Ca3CdC4O12 (P-1, no. 2) / GGA-PBE (remark: doubtful: the cell and its end members may not have kept one structure) / energy of mixing from CaCO3 and CdCO3 in the Pnma structure -1.525 meV/atom